MS2 run on AlGaInP3(010) slab [No. 8], 4.0 Å film finished: theoretical band gap = 2.30 eV